r2SCAN+rVV10 gives trigonal Y₃Bi₂S (P-3m1) an energy of formation of -1.46 eV per atom.

r2SCAN predicts that monoclinic K₆HF₅ (C2/m) has an energy of formation of -2.49 eV per atom.

r2SCAN gives MgRhAg2 (P4/mmm) an energy of formation of -0.14 eV per atom.

r2SCAN gives tetragonal Zr₄Ag₃Au (P4mm) an energy of formation of -0.25 eV per atom.

r2SCAN gives triclinic YbPd(CO₃)₂ (P-1) an energy of formation of -1.73 eV per atom.

r2SCAN gives YInAl (P-6m2) an energy of formation of -0.53 eV per atom.

r2SCAN predicts that orthorhombic Ga₅P₃Te₂S (Pmm2) has an energy of formation of -0.49 eV per atom.

r2SCAN gives CaMgIn2 (Fm-3m) an energy of formation of -0.38 eV per atom.

r2SCAN+U gives triclinic Ac₅W₂O₁₂ (P1) an energy of formation of -3.26 eV per atom.

r2SCAN+U gives orthorhombic BaSr₇Cu₂Co₆O₂₄ (Amm2) an energy of formation of -1.80 eV per atom.

r2SCAN+rVV10 predicts that AgNpBr5 (C2/c) has an energy of formation of -1.23 eV per atom.

r2SCAN+rVV10 gives trigonal Pb₅Bi₂S₈ (P-3m1) an energy of formation of -0.58 eV per atom.

r2SCAN predicts that orthorhombic Y₇PtS₅ (Cmcm) has an energy of formation of -1.98 eV per atom.

r2SCAN gives MgInGaO4 (R3m) an energy of formation of -2.25 eV per atom.

r2SCAN predicts that Ba2Mg4Sn3Bi (P-4m2) has an energy of formation of -0.58 eV per atom.

r2SCAN predicts that monoclinic Hf₃Zr₂Bi₂ (C2/m) has an energy of formation of -0.21 eV per atom.